Computed values

r2SCAN+rVV10 run on α-SiO2(0001) (quartz) with 9.7 geminal Si–OH groups per nm², Si atom (in Cl5Si2; bonded to 2 Cl and Si, and to O of the surface) of the adsorbed product of the step O-H* + Si2Cl6 → O-Si(SiCl3)Cl2* + HCl (SiCl3 = trichlorosilyl), surface coverage 0.70 nm⁻² (remark: the product may have lower forms) finished: d_Si-Cl = 2.03 Å, d(Si–Si) = 2.34 Å, d(Si–O_surf) = 1.63 Å, height z (z = 0 at the top heavy atom of the adsorbate-free surface) = 1.7 Å